We ran PBE0-D3(BJ)//ωB97X-D3(BJ) on the gas-phase protolysis Sc(Me-amd)Cp2 + HCl → ScCp2Cl + HMe-amd (HMe-amd: N,N'-dimethylacetamidine, Me-amd: N,N'-dimethylacetamidinate) (remark: the same calculation in ωB97M-V missed its lab check on activation energies) and found that its singlet TS enthalpy at 298 K with respect to the isolated reactants (step 1 of 2) is -45.9 kJ mol⁻¹.
We ran ωB97M-V//ωB97X-D3(BJ) on the gas-phase ligand exchange NiH(tmeda)Cl + BH3 → NiH2(tmeda) + BH2Cl (tmeda: tetramethylethylenediamine) (remark: not checked against measurements; a ground state's spin is unsure) and found that its TS enthalpy at 298 K vs. separated reactants (triplet path, step 1 of 2) is -5.5 kJ mol⁻¹.
When the gas-phase ligand exchange Ru(acac)2(CO)2 + Al(CH3)2Cl → Ru(acac)Cl(CO)2 + Al(acac)(CH3)2 (acac: acetylacetonate) is calculated with PW6B95-D3(BJ)//ωB97X-D3(BJ) (ωB97X-V for some structures) (remark: not checked against measurements), the singlet TS enthalpy at 298 K with respect to the isolated reactants (step 1 of 2) is -48.7 kJ mol⁻¹.
We ran ωB97M-V//ωB97X-D3(BJ) on the gas-phase ligand exchange PtHCl(CO)2 + SiH4 → PtH2(CO)2 + SiH3Cl (remark: not checked against measurements) and found that its singlet TS enthalpy at 298 K with respect to the isolated reactants (step 2 of 2) is 67.2 kJ mol⁻¹.